At the DD-PBE0 on HSE06 geometries level, Hf on Si's site next to a vacancy of O in α-quartz SiO2 in P3221 (charge -1, spin 1/2, about C1 symmetry, nucleus: O with 2 Si at 1.60 to 1.62 Å, 3.58 Å from the atom with the most spin) (remark: a lower, rearranged state exists) shows an isotropic ¹⁷O hyperfine constant A_iso of -10.9 MHz, an electron–nuclear dipolar coupling constant T for ¹⁷O (A∥ = A_iso + 2T) of -1.05 MHz, a ¹⁷O CQ of -5.55 MHz and a spin-up minus spin-down electron count in the atom's Voronoi cell of 0.031 electrons.